DFT results

transition-state theory on RPBE//r2SCAN+rVV10 run on clean vicinal Si(001)-2×1 with rebonded SB steps, reaction SiH3Cl(g) → SiH2Cl* + H* (dissociative adsorption) at two neighbouring rebonded atoms at a step's foot (bare Si and bare Si), 4.73 nm² surface cell (remark: r2SCAN+rVV10 missed its lab check on barriers; the steps were kept buckled, though a level form with spins is lower in some methods) finished: common logarithm of the barrier-crossing frequency per free site, in s⁻¹, from the gas at 1 Torr and 400 °C = -0.1, common logarithm of the barrier-crossing frequency per free site, in s⁻¹, from the gas at 1 Torr and 600 °C = 0.5, common logarithm of the barrier-crossing frequency per free site, in s⁻¹, from the gas at 1 Torr and 800 °C = 0.8, common logarithm of the barrier-crossing frequency per free site, in s⁻¹, from the gas at 1 Torr and 1000 °C = 1.1
transition-state theory on HSE06-D3(BJ)//r2SCAN+rVV10 run on α-cristobalite SiO2(101) with 4.9 Q3 silanols (single Si-OH) per nm², reaction O-GaMe2* + NH3 → O-GaMe(NH2)* + CH4 (co-reactant's ligand exchange; following O-H* + GaMe3 → O-GaMe2* + CH4; the grafted Ga is bonded to one O and one OH of the surface), 1.63 nm² surface cell (remark: r2SCAN+rVV10 missed its lab check on barriers) finished: common logarithm of the barrier-crossing frequency per free site, in s⁻¹, from the gas at 1 Torr and 300 °C = -1.1, common logarithm of the barrier-crossing frequency per free site, in s⁻¹, from the gas at 1 Torr and 400 °C = -0.7, lg(k/s⁻¹), adsorbed state → TS, at 100 °C = -5.9, lg(k/s⁻¹), adsorbed state → TS, at 200 °C = -2.3, lg(k/s⁻¹), adsorbed state → TS, at 300 °C = 0.1, lg(k/s⁻¹), adsorbed state → TS, at 400 °C = 1.7